DFT results

Formula & Symmetry & System & Method & Remark & Result \\
\hline
WTcRuGa & F-43m & - & r2SCAN & - & net spin moment 0.00 Bohr magnetons per atom \\
tetragonal AgPdLi$_2$ & I4/mmm, #139 & - & PBE & - & crystal density 6.43 g/cc; E$_{hull}$ (compound itself excluded from the hull) -14 meV per atom; cohesive energy (E$_{coh}$) 2.71 eV/atom; DOS at the Fermi level 0.24 per eV per atom \\
LiCaCd & Pnma & - & r2SCAN, for the best-conducting or the mean polarisation & above a zero of ε1 at 3.64 eV that is too damped to count & lowest plasmon energy for the most conductive or the average polarisation 8.56 eV \\
monoclinic Sn$_3$BiAgTe$_5$ & Cm, #8 & temperature: 600 & PET-OMAD, anharmonic (SCPH), on a structure that the potential relaxed and DFT didn't & - & static frequency of the softest supercell mode at 600 K from SCPH with an MLIP -5 cm^-1; lowest cell-doubling ω$_{static}$ (SCPH, 600 K, MLIP) -2 cm^-1; static-limit frequency of the softest q = 0 optical phonon at 600 K from SCPH with a machine-learned force field -5 cm^-1; static SCPH frequency of the lowest zone-center optical mode (when polar) at 600 K using an MLIP -5 cm^-1; SCPH anharmonicity score at 600 K computed with a machine-learned interatomic potential 0.52; volume at 600 K from SCPH with a machine-learned potential 30.87 Å3/atom \\